First-principles data

ωB97M-V/SMD//B3LYP-D4 predicts that the second transition state of In-N bond rupture in the wet etching of InN by aqueous HF2⁻ (cluster model InF2(H2O)-NHIn(OH)2(H2O)) (3 further explicit waters, etchant at 1 mol/L, a path on which the metal first binds the new group; at this point: In-N breaks and H transfer) has a Wiberg index of the scissile In–N bond to the leaving group of 0.11, an IAO net charge q(In) of the central atom of 1.63 e and a leaving-nitrogen IAO charge of -1.03 e.